DFT results

According to MACE-MPA-0 (machine-learned potential), monoclinic Lu2Sc2InN5 (space group C2) has a bulk modulus B of 189 GPa.
According to PBEsol+DMFT, a Be_Pd center in cubic PdSe2 (sublattice concentration 1/16) has a largest local d moment surviving at long times in the paramagnet of 0.094 Bohr magnetons and a largest instantaneous d-shell moment m_inst of 0.894 Bohr magnetons.
According to r2SCAN meta-GGA, the (111) face of L12 CrPt3 (6.7 Å slab) has an electronic DOS in a window of about ±0.2 eV centered on the Fermi energy of 1.252 states/eV per atom, a spin polarization near E_F of 48.25 % and a largest local spin magnetic moment μ_spin of 3.660 Bohr magnetons.
According to DFT (PBEsol), a neutral V_Sn center (site 4 of 6) in trigonal Sn6GeSi5 (space group P3m1) (36-atom cell, chemical potentials of the pure elements) (remark: doubtful) has an E_f of 0.3 eV.
At the r2SCAN+rVV10 level, tetragonal Y2Zn2Al (space group P4/mbm) shows an electronic DOS in a window of about ±0.2 eV centered on the Fermi energy of 0.806 states/eV per atom.
At the r2SCAN meta-GGA level, an In_Fe center in full-Heusler FeCo2Ga (sublattice concentration 1/8) shows an electronic DOS in a window of about ±0.4 eV centered on the Fermi energy of 0.544 states/eV per atom, a spin polarization near E_F of -28.01 %, a cell spin magnetic moment of 37.23 Bohr magnetons and a largest local spin magnetic moment μ_spin of 2.989 Bohr magnetons.
According to r2SCAN meta-GGA, monoclinic CdZnSSe (space group Pm) has an atomic volume of 24 A^3/atom.
At the DFT (PBEsol) level, trigonal ordered Hf0.25Zr0.75Zn2 (space group P3m1) shows an electronic DOS in a window of about ±0.4 eV centered on the Fermi energy of 0.948 states/eV per atom.
At the DFT (PBEsol) level, the (001) face of monoclinic ordered Ge0.5Si0.5O2 (space group P2_1/c) (4.7 Å slab) shows an ionisation energy of 8.3 eV.
At the rVV10 level, a neutral N_i center in tetragonal Ta2Ge (space group I4/mcm) (24 atoms per supercell) shows an electronic DOS in a window of about ±0.4 eV centered on the Fermi energy of 0.586 states/eV per atom.
According to DFT (PBEsol), a neutral V_Te center (4-fold site) in monoclinic Hf2Sn2S5Te3 (space group Cm) (36-atom cell, chemical potentials of the pure elements) has an E_f of 0.5 eV.
According to DFT (PBEsol), the (11-20) surface of Pt2NiGe4 (space group R-3m) (9.8 Å film) (remark: doubtful: the cells may differ in a second way, such as a distortion that only some of them made, so their differences needn't come from the stated change) has a work function φ of 4.8 eV.